{"compound": "rhombohedral CuYSTe", "space_group": "R3̄m, No. 166", "method": "r²SCAN", "formation energy per atom [eV per atom]": -1.3}
{"compound": "rhombohedral Zn₅CdMgO₇", "space_group": "R3m, No. 160", "method": "LDA", "formation energy per atom [eV per atom]": -1.9}
{"compound": "tetragonal GaNiHf", "space_group": "I4mm, No. 107", "method": "optPBE-vdW", "formation energy per atom [eV per atom]": -0.4}
{"compound": "CaZr2Ir2", "space_group": "I4/mmm", "method": "LDA", "formation energy per atom [eV per atom]": -0.7}